We ran DFT (r2SCAN) on TaGe (space group I4<sub>1</sub>/amd) and found that its D<sub>calc</sub> is 12.76 g/cm3, its average nearest-neighbour interatomic distance is 2.734 Å, its unit cell dimension a is 3.867 Å, its c-axis length is 8.826 Å and its mean Ge-site bond distance (CN = 12) is 2.867 Å. We ran TASK on Ba<sub>2</sub>MgInZn<sub>2</sub>Ga<sub>4</sub> (space group C222) (-0.5% biaxial strain in the (001) plane) (remark: doubtful) and found that its DOS within ~0.2 eV of E<sub>F</sub> is 0.357 states/eV per atom.